First-principles data

Formula & Space group & System & Functional & Optical dielectric constant \\
\hline
CdCl2-type CoCl2 & R-3m & on the r2SCAN+U+rVV10 structure & r²SCAN+U+rVV10 with independent particles and HSE06's gap & 3.54 \\